First-principles data

monoclinic Sr2OIBr (No. 12)
functional: r²SCAN+rVV10
hole mass along the b-axis: 2.2 m0
m*h,∥c: 9.2 m0

tetragonal barium yttrium zinc sulfide (BaY2ZnS5) (No. 140)
functional: r²SCAN shifted to the HSE06 gap
ordinary refractive index at 589 nm: 2.64
index of refraction along c at a wavelength of 589 nm: 2.61